Calculated properties

Q: What does DFT (r2SCAN) give for La2Co3Si5 [Ibam] (no spin)?
A: The mass density is 6.17 g/cm3, the atomization energy per atom is 5.15 eV per atom and the DOS at E$_{F}$ is 0.584 per eV per atom.

Task: estimate the r2SCAN+rVV10 result for monoclinic CrCl$_{3}$ [C2/m, monoclinic].
Answer: mass density 2.96 g/cm3, formation energy with respect to competing phases -301 meV per atom and atomization energy per atom 3.51 eV per atom
As measured, CrCl3 (hexagonal) has a density of 2.87 g/cm³ (298 K). As measured, CrCl3 (phase not stated) has a cohesive energy of 3.19 eV per atom (heats of formation).

Task: estimate the DFT (r2SCAN) result for tetragonal MgPd$_{2}$Si$_{2}$ [I4/mmm, tetragonal].
Answer: mass density 5.98 g/cm3, atomization energy per atom 4.34 eV per atom and DOS at E$_{F}$ 0.45 per eV per atom

Q: What does DFT (PBE) give for monoclinic KLiSi$_{2}$O$_{5}$ [P2$_{1}$, monoclinic]?
A: The mass density is 2.45 g/cm3, the formation energy with respect to competing phases is -14 meV per atom and the atomization energy per atom is 5.61 eV per atom.

Task: estimate the DFT (r2SCAN) result for Pt2Sn3Te3 [R-3].
Answer: mass density 8.52 g/cm3, formation energy with respect to competing phases 119 meV per atom, atomization energy per atom 3.87 eV per atom and DOS at E$_{F}$ 0.51 per eV per atom

Task: estimate the DFT (r2SCAN) result for orthorhombic Sr2LaGaS5 [Fmmm, #69].
Answer: mass density 4.19 g/cm3, formation energy with respect to competing phases 62 meV per atom and atomization energy per atom 4.79 eV per atom

Task: estimate the DFT (PBE) result for monoclinic SmZrF$_{7}$ [P2$_{1}$, monoclinic].
Answer: mass density 4.12 g/cm3 and formation energy with respect to competing phases -13 meV per atom

Q: What does DFT (r2SCAN) give for rhombohedral Na$_{4}$Ti$_{3}$O$_{6}$ [R$\bar{3}$m, rhombohedral]?
A: The mass density is 3.57 g/cm3, the formation energy with respect to competing phases is 36 meV per atom, the atomization energy per atom is 5.18 eV per atom and the DOS at E$_{F}$ is 0.30 per eV per atom.